DFT results

DFT (PBEsol) predicts that Co substituting for Pd (site 5 of 5) in MnPd12Au3 (P4/mmm) (1 in 24) has a density of states within about 0.4 eV of the Fermi level of 1.161 states/eV per atom, a spin polarisation near the Fermi level of -8.29 % and a largest spin moment on one atom of 3.903 μB. optB88-vdW gives HfTi2MoN4 (P-3m1) a density of states within about 0.2 eV of the Fermi level of 0.455 states/eV per atom. r2SCAN meta-GGA predicts that a (110) slab of Ca2PdIn (No. 123) (5.0-Å-thick slab) has a mean distance to the nearest neighbour of 2.947 Å, a distance between the film's outermost nuclei of 2.852 Å and a shortest distance between two atoms of 2.838 Å. MACE-MPA-0 (machine-learned potential) gives a neutral chlorine antisite on the bromine site (Cl(Br)) in Cs2OsCl4Br2 (No. 139) (relative to the pure elements, supercell of 36 atoms) a formation energy of -0.35 eV. r2SCAN meta-GGA gives a (100) slab of In5GaAs2Sb4 (No. 5) (6.7-Å-thick slab) a computed smallest direct gap of 0.625 eV. SevenNet-0 (machine-learned potential) gives a neutral Co vacancy in La2Co2GeSi (P4mm) (24-atom cell, from the pure elements) a formation energy of 1.04 eV. r2SCAN meta-GGA gives a (110) slab of BaYAgSe3 (No. 63) (12.1-Å-thick slab) an electron affinity of 3.01 eV. HSE06 hybrid DFT gives the (110) surface of Sc2InAlN4 (P4mm) (4.5 Å film) a mean distance to the nearest neighbour of 2.058 Å, a distance between the film's outermost nuclei of 2.452 Å and a shortest distance between two atoms of 1.933 Å. PET-MAD-S 1.6 (machine-learned potential) gives a (11-20) slab of Ag3Cu2Al3 (No. 156) (5.7-Å-thick slab) a surface energy of 1.09 J/m². DFT (PBEsol) predicts that Ir substituting for Ni in Ba3NiO4 (R-3c) (1 in 4) has a lattice constant a of 7.775 Å, a lattice constant c of 16.47 Å, a mean distance from the doped site to its 3 nearest neighbours of 1.882 Å and a change in volume per atom of 0.790 %. PET-MAD-S 1.6 (machine-learned potential) gives ordered La4Si0.5Ge0.5P2Se (No. 2) a shear modulus (Hill average) of 36.92 GPa, a Young's modulus (Hill average) of 92.69 GPa, a highest zone-centre vibration of the computed cell of 254.4 cm⁻¹, an energy of mixing from La4GeP2Se and La4SiP2Se in the P-1 structure of 1.105 meV/atom, a Poisson's ratio (Hill average) of 0.255 and a longitudinal speed of sound in a polycrystal of 4.548 km/s. HISS predicts that a sheet of InSb3STe5 (Cm) (3 layers) has a computed band gap of 0.64 eV. HSE06 hybrid DFT gives a neutral niobium antisite on the zirconium site (Nb(Zr)) (next to 3 C and 3 N) in Zr4NbCN4 (No. 166) (relative to the pure elements, supercell of 30 atoms) (remark: doubtful: it includes the strain energy of another functional's geometry) a formation energy of 1.21 eV. r2SCAN+SOC predicts that a (10-10) slab of NbV2 (No. 194) (13.1-Å-thick slab) has a computed band gap of 0.00 eV. r2SCAN meta-GGA predicts that As substituting for V in scheelite-type ScVO4 (I41/a) (1 in 8) has a substitution energy of 3.85 eV. PBEsol+DMFT predicts that phosphorus-site oxygen (O(P)) in BaPd2P4 (No. 139) (substituted fraction x = 1/16) has a largest lasting moment of a d shell in the paramagnet of 0.017 μB and a largest instantaneous moment of a d shell of 0.720 μB. r2SCAN meta-GGA gives hafnium-site rhenium (Re(Hf)) in Hf2S (No. 194) (substituted fraction x = 1/16) a lattice constant a of 3.362 Å, a lattice constant c of 11.86 Å, a mean distance from the doped site to its 3 nearest neighbours of 2.605 Å and a change in volume per atom of -0.191 %. TM predicts that Ca4IrRh2PtSi4 (No. 6) (remark: doubtful: it includes the strain energy of another functional's geometry) has an energy of mixing from Ca2PtRhSi2 and Ca2IrRhSi2 in the P21/m structure of -2.143 meV/atom. HSE12 gives the (11-20) surface of La2Au6Al (P-3m1) (6.3 Å film) a computed band gap of 0.00 eV. HSE06 hybrid DFT predicts that antimony-site sodium (Na(Sb)) in enargite-type Cu3SbS4 (substituted fraction x = 1/4) has a density of states within about 0.4 eV of the Fermi level of 0.343 states/eV per atom. HSE06 hybrid DFT predicts that a (110) slab of HfNbIn (No. 107) (17.5-Å-thick slab) has a computed band gap of 0.00 eV. r2SCAN+SOC gives a (110) slab of VMo3 (No. 225) (8.7-Å-thick slab) a work function of 4.64 eV. TM gives a neutral O vacancy (3-fold site) in LaZr2NbO8 (C2) (24-atom cell, from the pure elements) (remark: doubtful: it includes the strain energy of another functional's geometry) a formation energy of 5.25 eV. rVV10 gives Zr2NbSe6 (C2/m) a formation energy of -1.10 eV per atom.